r²SCAN+rVV10//rev-vdW-DF2 run on the reaction CHC* → CH* + C* on Ru(10-15) (remark: the same calculation in rev-vdW-DF2 missed its lab check) finished: Ea from the adsorbed reactant = 1.33 eV
PBE0-D3(BJ)//ωB97X-D3(BJ) run on SiBr₃ + HBr abstraction channel of the gas-phase H + SiBr₄ reaction (remark: the same calculation in ωB97M-V missed its lab check on activation energies) finished: doublet TS enthalpy relative to isolated reactants (T = 298 K) = 26.8 kJ mol⁻¹
DFT (r2SCAN) run on Cu [Fm3̄m], under isotropic tensile stress finished: stored elastic energy at 0.8% mean normal strain = 3.3 meV/atom, stored elastic energy at 2% mean normal strain = 19.2 meV/atom, stored elastic energy at 4% mean normal strain = 70.6 meV/atom, stored elastic energy at 6% mean normal strain = 146.4 meV/atom, stored elastic energy at 8% mean normal strain = 241.1 meV/atom, stored elastic energy at 10% mean normal strain = 349.9 meV/atom
r²SCAN + T-matrix and Boltzmann transport run on wurtzite BeO [P6₃mc], substitutional boron impurity at the beryllium site (B_Be), charge state +1, free-carrier scattering neglected, defect concentration 1 × 10²⁰ cm⁻³, directionally averaged (remark: this method missed its lab check on dopants that give free carriers; the defect's scattering is probably a little low) finished: κ_lat at 300 K with the defect modeled as a pure force-constant perturbation = 254 W/mK
RPBE//r²SCAN+rVV10 run on a-SiO₂ surface, F surface density 4.1 nm⁻², reaction Si* + F* + Hhfac(g) → Si(hfac)* + HF(g) at a top Si atom (originally bonded to 3 O and 1 F), surface area of 1.45 nm² per cell (remark: not checked against measurements; one patch of a glass that a learned potential made) finished: ligand-uptake reaction energy = 1.38 eV
ωB97M-V//r²SCAN+rVV10 run on fluorinated (0001)-oriented alpha-phase Al₂O₃, fluorine areal density 10.2×10¹⁴ cm⁻², reaction Al(C2H5)2* + F* + C2H6(g) → Al(C2H5)3* + HF(g) at a top Al atom (originally bonded to 3 F and 3 O), for a reconstructed variant of the surface, lateral cell area 1.37 nm² (remark: not checked against measurements; a state may be metastable; the starting site has a lower form; the surface has many rebuilt forms, and lower ones may exist) finished: ligand-uptake reaction energy = 2.40 eV
r²SCAN+rVV10//rev-vdW-DF2 run on reaction CH₃C(O)NCH* + O* → CH₃C(O)NC* + OH* on the Co(0001) surface (remark: not checked against measurements) finished: surface reaction energy ΔE, each adsorbate in its own cell = -0.01 eV
RPBE//r²SCAN+rVV10 run on pristine Cu₂O(111) surface, reaction Cu* + BCl3(g) → [1 B in Cu's place, with 2 Cl adsorbed]* + CuCl(g) at a top Cu atom (originally bonded to 1 O), surface area of 1.24 nm² per cell (remark: not checked against measurements; a state may be metastable; its electronic state is in doubt) finished: reaction energy of the conversion = -1.24 eV
ωB97M-V//r²SCAN+rVV10 run on H/GaN(0001), with the reaction site excluded from the H coverage, reaction H2(g) + C2H5* → H* + C2H6(g) (exchange with a surface group; the molecule's H atom bonds to the surface group's C atom, and the rest of the molecule stays on the surface) at a surface Ga atom, three out of four top-layer atoms carry H, as does an Ga next to the site, 1.05 nm² simulation cell (remark: not checked against measurements) finished: activation barrier from the adsorbed state = 1.28 eV, energy of the transition state above the separated reactants = 1.02 eV, barrier for the back reaction of the adsorbed products = 1.56 eV, overall barrier height, largest energy difference between any state and a later, higher one, counting desorption = 1.28 eV
DFT (r2SCAN) run on low-density a-InGaZnO₄ model with ρ = 5.24 g·cm⁻³, 16 O atoms (those within 4 Å of the defect) at an O vacancy holding two H (charge 0; as two H on metals; the missing O was bonded to 2 Ga and 1 Zn; nearest metals Ga at 1.9 Å, Zn at 2.1 Å, Ga at 2.2 Å, In at 3.4 Å and Ga at 3.7 Å) (remark: not checked against measurements; a learned potential made the glass) finished: mean initial-state ΔEB(O 1s) relative to the same atoms with no defect = 0.01 eV
DFT (LDA) run on antipolar orthorhombic (Pbca) ZrO2 with Y on 6.25% of the cation sites and Nb on 6.25% of the cation sites, clamped to the polar phase's (001) plane at 0% biaxial strain, in its own lowest orientation, one quasi-random Zr28Y2Nb2O64 cell (remark: not checked against measurements) finished: film energy relative to the polar orthorhombic phase (Pca2_1) film = -12.1 meV per formula unit
r²SCAN + Boltzmann transport with a constant mean free path run on Os2Al3 [I4/mmm], r2SCAN structure (remark: this method missed its lab check; so anisotropic that a polycrystal's value can lie far from the mean) finished: low-field Hall coefficient R0 for H ∥ a at T = 295 K = 2.17 ×10⁻¹⁰ m³/C, ordinary Hall coefficient R0 in the low-field limit (T = 295 K, H ∥ c, negative for electrons) = 4.88 ×10⁻¹⁰ m³/C, 295 K ordinary Hall coeff. (low field, avg. over directions, − for electrons, + for holes) = 3.07 ×10⁻¹⁰ m³/C
RPBE-D3//r²SCAN+rVV10 run on NH2 adsorbed on amorphous Si3N4 with 4.3 NH2 and 4.3 NH per nm², intact molecule, surface coverage 0.86 nm^-2 (remark: not checked against measurements; one small patch, and a learned potential made the glass; the surface is metastable, as it has a lower form; a bond of the surface opens) finished: adsorption energy, negative when adsorption is favourable = -1.75 eV
TASK on r²SCAN geometries run on AlN [P63mc], inversion domain boundary of the type IDB* on (11-20), repeated every 30 Å (remark: not checked against measurements) finished: theoretical bandgap of the fault-free crystal = 5.904 eV
DFT (r2SCAN) run on substitutional Be on the Ta site in amorphous Ta₂N, mean across local environments, one per site (remark: a learned potential made the glass) finished: magnetic moment of Be = 0.0 μ_B, d_min(Be–X), X = any neighbouring atom = 1.70 Å
DD-PBE0 + transition-state theory with r²SCAN prefactors run on H interstitial in amorphous In-Ga-Zn-O (In:Ga:Zn = 2:1:2) (remark: a learned potential made the glass; the activation energy is too high, to judge by measurements) finished: standard deviation over samples of the activation energy of the defect's diffusivity at charge +1, 100 to 400 °C = 0.20 eV